Computed values

compound, space group, system, experimental value, method, remark, result
rhombohedral ordered Sc0.5In0.5N, R-3m, -1.2% equibiaxial strain in (0001), -, PET-OMat-S (machine-learned potential), -, "energy relative to the unstrained cell 4.452 meV/atom; mean in-plane stress, positive in tension -4.918 GPa"
tetragonal Ba2TaSnO6, P4/mmm, +4.5% equibiaxial strain in (001), -, PBE, doubtful, density of states within about 0.4 eV of the Fermi level 0.177 states/eV per atom
cubic InN (indium nitride), F-43m, -1% [111] uniaxial strain, -, PET-OMat-S (machine-learned potential), -, lowest optical phonon at the zone centre (negative if imaginary) 437.1 cm⁻¹
hexagonal KYAu10, P6/mmm, -, -, WC, doubtful: it includes the strain energy of another functional's geometry, energy of formation -0.25 eV per atom
rhombohedral SnZnS2, R-3m, +3% [0001] uniaxial strain, -, r2SCAN+rVV10, -, calculated band gap 1.44 eV
monoclinic ordered Ge1.5Si1.5N4, C2, +1.2% [100] uniaxial strain, -, PBE, doubtful, hole mass (harmonic mean over directions) 1.436 m_e
ordered GaTe0.5Se0.25S0.25, -, "2D slab, +1% uniaxial strain along the shortest lattice vector", -, HSE06@PBE, -, calculated band gap 2.21 eV
tetragonal zirconia, -, +2% [001] uniaxial strain, "unstrained ZrO2 (tetragonal, P42/nmc): band gap = 5.8 eV", PBE, -, calculated band gap 4.14 eV